Calculated properties

DFT (PBE) gives cubic LaMo4P12 (Im-3, #204) an energy of formation of -0.26 eV per atom.
DFT (r2SCAN) gives BaBi2O4 (P21/m) an energy of formation of -1.74 eV per atom.
DFT (r2SCAN) gives monoclinic Rb5IO6 (C2/m, #12) an energy of formation of -1.29 eV per atom.
DFT (r2SCAN) predicts that NpVB4 (Cmmm) has an energy of formation of -0.69 eV per atom.
DFT (r2SCAN) gives tetragonal YNi (I41/amd, #141) an energy of formation of -0.36 eV per atom.
r²SCAN+U predicts that NaV2Br6 (Fdd2) has an energy of formation of -1.25 eV per atom.
DFT (r2SCAN) predicts that rhombohedral Gd8O5N4H2 (R-3m, #166) has an energy of formation of -2.42 eV per atom.
DFT (PBE) predicts that orthorhombic EuNiIn2 (Cmcm, #63) has an energy of formation of -0.40 eV per atom.
r²SCAN+rVV10 predicts that monoclinic HgPtS2 (C2/m, #12) has an energy of formation of -0.34 eV per atom.
DFT (PBE) gives hexagonal CoPt3 (P63/mmc, #194) an energy of formation of -0.01 eV per atom.
DFT (PBE) gives orthorhombic Na2H(OH) (Pnma, #62) an energy of formation of -0.85 eV per atom.
DFT (r2SCAN) predicts that orthorhombic Sc2NiSi2 (Immm, #71) has an energy of formation of -0.82 eV per atom.
DFT (PBE) gives cubic fluoroperovskite RbBeF3 an energy of formation of -2.67 eV per atom.
DFT (r2SCAN) gives ThAl3 (Pm-3m) an energy of formation of -0.30 eV per atom. As measured, ThAl3 (P63/mmc) has a formation enthalpy of -26.7 kcal/mol (298 K).
DFT (r2SCAN) predicts that orthorhombic CsPbBr3 (Cmcm, #63) has an energy of formation of -1.49 eV per atom.
DFT (r2SCAN) predicts that hexagonal Ho3Mg3CuAu2H3 (P-62m, #189) has an energy of formation of -0.48 eV per atom.